First-principles data

compound; symmetry; system; theory; remark; result
amorphous silicon nitride with 20 at.% incorporated H (SiN:H, simulated as Si44N62H26); -; one Kr atom, at one cell's bottleneck, in a ring of 9 Si and 9 N atoms, centred 1.71 Å from the nearest atom of the undisturbed glass, closest contact Kr to H 2.30 Å; r²SCAN+rVV10; "not checked against measurements; the glass is a bond-switching model"; "permeation barrier (highest point on the lowest-barrier path through the glass, relative to the free gas) 2.18 eV; energy barrier for diffusion along the easiest path through the glass (highest point minus lowest-energy site) 2.57 eV; ZPE-corrected minus uncorrected permeation barrier 0.02 eV"
Ru(PF3)5 (g) + 15 HCOOH (g) = Ru (s) + 15 CO2 (g) + 5 PH3 (g) + 15 HF (g); -; -; optB88-vdW//rev-vdW-DF2; this method missed its lab check, putting depositions too far uphill; "ΔE_elec of reaction 9.51 eV; thermodynamic driving force as ΔG of reaction at 200 °C, each gas at 1 bar -4.64 eV; thermodynamic driving force as ΔG of reaction at 300 °C, each gas at 1 bar -7.18 eV; thermodynamic driving force as ΔG of reaction at 400 °C, each gas at 1 bar -9.74 eV"
InAs (indium arsenide); F-43m; intrinsic stacking fault (ISF) on (111), repeated every 49 Å; TASK on r²SCAN geometries; "not checked against measurements; a shift away from the gap comes only from the repetition"; "calculated band-gap shrinkage -0.005 eV; ΔE_v relative to the perfect crystal 0.008 eV; conduction-band-edge shift with respect to the defect-free crystal, ΔE_CBM 0.012 eV"
OH-covered monoclinic HfO2(-111) (2.3 terminal OH nm⁻², 2.3 bridging OH nm⁻²); -; band of the torsion of CH3 bonded to Si (one mode per cell) at the reacting site after the step O-H* + SiMe2(NMe2)2 → O-SiMe2(NMe2)* + HNMe2, 1.3 nm² cell; PBEsol; "such values missed their lab check in r2SCAN+rVV10; the product may have lower forms; less sure, as it couples to atoms that were held"; harm. freq. 301 cm⁻¹
gas-phase dissociative ionization e⁻ + SnMe(CF3) → Sn(CF3)⁺ + CH3 + 2 e⁻; -; -; CCSD(T)//ωB97X-D3(BJ); not checked against measurements; thermochemical onset at 0 K 10.15 eV
gaseous Hf(NH2)4⁺; -; doublet, cation of: tetraamidohafnium; ωB97X-D3(BJ); -; "shortest Hf–N bond length (central atom to ligand) 2.005 Å; longest Hf(center)–N(ligand) distance 2.220 Å; minimum N-Hf-N angle 88 °; largest N–Hf–N bond angle 118 °"
a-InGaZnO4 at a low density of 5.24 g/cm³; -; "O atom (bonded to 3 In and 1 Zn; 2.60 Å from the defect) at interstitial H (charge -1; as H on metal; nearest metals Zn at 1.8 Å, In at 1.9 Å, In at 2.8 Å, Ga at 2.8 Å and In at 3.1 Å)"; r2SCAN; "not checked against measurements; a learned potential made the glass; usually not the lowest form at this charge; without the cell's charged background, about 0.2 eV higher per unit of positive charge; with the core hole its sign may differ"; "initial-state ΔBE(O 1s) vs. the O mean in the defect-free film -0.23 eV; initial-state O 1s core-level binding energy shift relative to the same atom in the defect-free structure -0.17 eV"
indium-doped wurtzite AlN (25% of cation sites) with dopants only in alternate basal planes; -; stress-free, Al36In12N48 cell; r²SCAN+rVV10; not checked against measurements; "unit-cell parameter a 3.205 Å; c lattice parameter 5.193 Å"
Al3Lu; Pm-3m; antisite disorder, long-range order parameter 0.00, where 1 is ordered and 0 random; PBEsol; "the lattice partly rebuilt itself on relaxing; a cell changed shape, which a film might not allow"; "r.m.s. atomic displacement √⟨u²⟩ relative to the lattice sites 1.2 Å; largest principal strain against the perfect crystal at equal volume (in any cell, uncertain by up to 2 points) 11.5 %"
Si(111) with one H on each top Si atom; -; etch step F2(g) → F (on a further H) + F (on a further Si), with the surface's Si-H parted, which frees HF (the first reaction of F2 near the Si-Si back bond of (*Si)SiF3), 1.15 nm² cell; r²SCAN+rVV10; "this method missed its lab check on barriers; another bond may react more easily; no saddle was found"; activation barrier from the start of the path 0.00 eV
the reaction NH3* → NH2* + H* on Si-terminated CoSi2(111); -; -; harmonic transition-state theory on optB88-vdW//rev-vdW-DF2; "the same calculation in rev-vdW-DF2 missed its lab check on barriers; a stray imaginary mode, so a lower structure may lie near"; "log10(k_1/s⁻¹), forward step, T = 200 °C 5.1; log10(k_1/s⁻¹), forward step, T = 300 °C 6.5; log10(k_1/s⁻¹), forward step, T = 400 °C 7.5; log10(k_rev/s⁻¹) at 300 °C, per site at unit coverages 3.7; log₁₀ of the surface reaction probability per collision from the gas phase at 300 °C -2.4"
4H-silicon carbide; P63mc; carbon monovacancy (V_{C}), on the quasi-cubic site of C, net spin 1 μB at charge +1 and 0 μB at charge 0, in a metastable form at charge 0; r²SCAN + one-dimensional multiphonon theory with HSE06 coupling; "a lower electronic state was found; from an extrapolated curve; such values missed their lab check badly, and real capture can be far faster"; σ_p (direct multiphonon, 300 K, q = 0) 7.4e-17 cm²
freestanding (001)-oriented Hf0.5Zr0.5O2 thin film 6 cation layers thick, cut from the ferroelectric orthorhombic Pca2_1 phase; -; polar axis c, Hf and Zr in alternate planes, 1×2 cell, with 2 × (OH⁻ added on the positive face and H⁺ added on the negative face), doped with 1 Si for Hf per 53 Å² cell, dopants in the outermost cation layer at the polarization's negative face; r²SCAN+rVV10; "not checked against measurements; includes a lasting rearrangement of the host; sensitive to the arrangement of H; the k-mesh can miss a band edge"; "ionisation potential at the positive polar surface 6.77 eV; IP (P⁻ surface) 7.16 eV; electron affinity of the positive polar surface 2.64 eV; electron affinity of the negative polar surface 3.02 eV; calculated band gap (counting any surface states) 4.14 eV"
single Pd atom on freestanding 1H-WSe2 monolayer with two adjacent Se column vacancies (four Se atoms missing); -; where it lands, in a periodic sheet of 77 atoms; HSE06+rVV10 on r²SCAN+rVV10 geometries; -; "highest occupied molecular orbital (HOMO) energy with respect to the vacuum on the atom's side of the sheet -5.49 eV; absolute LUMO level on the vacuum scale, atom side -4.27 eV"
ligand exchange reaction [Au(H2O)4]³⁺ + C2H4NO2⁻ → [Au(C2H5NO2)(OH)(H2O)2]²⁺ + H2O in water; -; ligand, in any protonation state: glycinate; ωB97M-V/SMD//B3LYP-D4 with 12 explicit outer waters; "this method missed its lab check; the method's mean absolute error on like measurements is 1.8 log units; a structure keeps a stray imaginary mode"; "log K for binding at 25 °C 19.4; ΔG°_rxn(25 °C) -110.5 kJ/mol"
gas-phase reaction SiI3 → SiI2 + I; -; -; r²SCAN-D4//PBE0-D3(BJ); -; bond dissociation energy at 298 K (as an enthalpy) 171.5 kJ/mol
ion-pair production in the gas phase (e + SnH3Cl → SnH2Cl⁺ + H⁻ + e); -; -; CCSD(T)//ωB97X-D3(BJ); not checked against measurements; thermochemical onset at 0 K 10.29 eV
gaseous SnCl4(OMe2)⁻; -; doublet, in loosely held pieces, anion of: tetrachloro(dimethyl ether)tin; ωB97X-D3(BJ); -; zero-point vibrational energy 2.323 eV
isolated system of one neutral krypton atom and one neutral strontium atom; -; lowest electronic state found; scalar-relativistic r²SCAN; -; "highest occupied molecular orbital (HOMO) energy at r = 2.2 Å -3.06 eV; highest occupied molecular orbital (HOMO) energy at r = 2.4 Å -3.08 eV; highest occupied molecular orbital (HOMO) energy at r = 2.6 Å -3.11 eV; highest occupied molecular orbital (HOMO) energy at r = 2.8 Å -3.15 eV; highest occupied molecular orbital (HOMO) energy at r = 3 Å -3.20 eV; highest occupied molecular orbital (HOMO) energy at r = 3.25 Å -3.28 eV"
In2O3 with an amorphous structure; -; "In atom (neighbours O at 2.11, 2.15, 2.21, 2.25 and 2.31 Å; H at 1.90 Å; nearest metal In at 3.18 Å; 1.9 Å from the defect) at interstitial H (charge -1; as H on metal; nearest metals In at 1.9 Å, In at 2.0 Å, In at 2.8 Å, In at 2.8 Å and In at 3.1 Å)"; HSE06 on r²SCAN geometries; "such values missed their lab check, which had only other elements; a learned potential made the glass; usually not the lowest form at this charge; includes a lasting rearrangement of the glass"; "quadrupole coupling constant C_Q of ¹¹⁵In -197 MHz; asymmetry parameter of the nuclear quadrupole interaction 0.64"
HfZrO4 (HZO); P21; chromium atom occupying a zirconium lattice site (Cr_{Zr}), an ordered alloy, with the pure elements as reservoirs; rev-vdW-DF2 with HSE06 band edges; not checked against measurements; "defect formation energy with E_F halfway between the VBM and CBM 5.46 eV; defect charge state q (E_F at midgap) -1 e"
dissociative electron ionisation of isolated CoCl(OH) (products: CoCl, OH⁺, 2 e⁻); -; -; B2GP-PLYP-D3(BJ)//ωB97X-D3(BJ); "not checked against measurements; spin-contaminated; an electronic state is unsure"; thermochemical onset at 0 K 17.46 eV
Mo(110) with adsorbed MoO(C6H6); -; -; rev-vdW-DF2; this method missed its lab check; ΔE_f [Mo(s), CH4(g), H2O(g), H2(g) reference] 3.29 eV
the gas-phase dissociation ReOF4⁺ → ReOF3 + F⁺; -; -; ωB97M-V//ωB97X-D3(BJ); not checked against measurements; dissociation energy (T = 0 K) 11.40 eV